Simulation summary

crystal; space group; case; method; remark; result; observed
rhombohedral PbBi2TiO6 (lead bismuth titanium oxide); R3; -; DFT (LDA); doubtful: it includes the strain energy of another functional's geometry; formation energy from the elements -1.95 eV/atom; -
trigonal LaLuO2S; P3m1; ε_biax = +1.5% in the (0001) plane, all other strains zero; DFT (PBE); -; "strain energy 4.551 meV atom⁻¹; average in-plane stress (σxx + σyy)/2 (tensile > 0) 2.306 GPa"; -
hexagonal ordered CrP0.5As0.5; P-6m2; -; DFT (PBE); -; formation energy from the elements -0.28 eV/atom; -
monoclinic Y2ScInN4 (yttrium scandium indium nitride); P2/m; -0.8% equibiaxial strain in (001); DFT (PBEsol); -; cell volume per atom 12.9 Å3/atom; -
NiAl; R-3m; started as C2/m; DFT (LDA); -; "near-Fermi-level density of states (DOS, window half-width ≈ 0.2 eV) 0.403 states/eV per atom; avg. Fermi velocity vF 6.264 10⁵ m/s"; -
tetragonal ordered GaP0.8Sb0.2; I-4m2; -; BLYP; -; cell volume per atom 24.1 Å3/atom; -
rhombohedral aluminum(III) oxide; R3m; under uniaxial strain of -2.4% in the [0001] direction; HSE06@PBE; -; theoretical smallest direct gap 6.037 eV; unstrained Al2O3 (α, R-3c): band gap = 8.8 eV (300 K)
tetragonal intermetallic NiCuAl2; P4/mmm; +1.2% equibiaxial strain in (001); DFT (PBEsol); -; cell volume per atom 12.3 Å3/atom; -
LiNbO3-type iron titanium trioxide; -; lattice fixed to that of MnTiO3; DFT (PBEsol); -; "average nearest-neighbour interatomic distance 1.941 Å; mean Fe-site bond distance (CN = 6) 2.082 Å"; -
B2 PdAl; Pm-3m; -; DFT (PBEsol); -; bulk elastic modulus 171 GPa; -
cubic strontium difluoride; -; -; DFT (PBEsol); without LO-TO splitting; maximum zone-center phonon frequency (no LO-TO splitting) 283 cm⁻¹; highest zone-centre phonon = 383 cm⁻¹ (fluorite, 300 K)
RuCoNi2Ge4; Pm; -1.5% biaxial strain in the (001) plane; DFT (PBEsol); -; cell volume per atom 13.1 Å3/atom; -